[B3LYP-D4/C-PCM] first saddle point along the reaction coordinate for Ge–O cleavage by OH⁻ in water (GeO2 modeled as a Ge(OH)3-OGe(OH)3 cluster), 2 further explicit waters, etchant at 1 mol/L, associative path; at this point: Ge-O forms and H transfer: Ge–O_LG distance (LG: leaving group) = 1.807 Å, abs(ν_imag) = 610 cm-1, length of the partially formed Ge-O bond = 2.094 Å, angle between the forming bond and the leaving-group bond = 86 deg
[ωB97X-D3(BJ)] gas-phase reaction GeCl4 + H2O2 → GeCl3OOH + HCl: Ge-O distance (new bond, first product) = 1.78 Å, Mayer's bond order for the new germanium-oxygen bond in the first-listed product = 1.10, Hirshfeld charge q(Ge) in the first product = 0.47 e, length of the newly formed H–Cl bond in the second product = 1.28 Å, H–Cl Mayer bond order in the second product (new bond) = 0.99
[B3LYP-D4/C-PCM] initial intermediate in aqueous-phase Ge–O bond breaking by HF in the Ge(OH)–OGeOH cluster model of GeO, 3 further explicit waters, etchant at 1 mol/L, associative path; at this point: adduct: Ge–O_LG distance (LG: leaving group) = 1.888 Å, new-bond length d(Ge–F) = 1.861 Å, new bond–leaving group bond angle = 93 deg
[B3LYP-D4/C-PCM] first transition state in the aqueous cleavage of the Ge-O bond of Ge(OH)3-OSiH3 (a cluster model of SiGe's oxide) by water, 1 further explicit water, in pure water, associative path; at this point: Ge-O forms: Ge–O_LG distance (LG: leaving group) = 1.780 Å, abs(ν_imag) = 65 cm-1, length of the partially formed Ge-O bond = 2.705 Å, angle between the forming bond and the leaving-group bond = 175 deg
[B3LYP-D4/C-PCM] fourth intermediate in the aqueous cleavage of the Ge-O bond of GeF3-OSi(OH)3 (a cluster model of a silicate of Ge) by water, 3 further explicit waters, in pure water, associative path; at this point: adduct: Ge–O_LG distance (LG: leaving group) = 2.214 Å
[B3LYP-D4/C-PCM] the intermediate in the aqueous cleavage of the Ge-O bond of GeH(SiH3)2-OH (a cluster model of SiGe) by OH⁻, 3 further explicit waters, etchant at 1 mol/L, associative path; at this point: adduct: Ge–O_LG distance (LG: leaving group) = 2.082 Å
[B3LYP-D4/C-PCM] SiGe cluster model GeH(SiH3)2-OH in the intermediate state of its Ge–O bond-breaking reaction with H3PO4 in water, 3 further explicit waters, etchant at 1 mol/L, associative path; at this point: adduct: Ge–O_LG distance (LG: leaving group) = 2.533 Å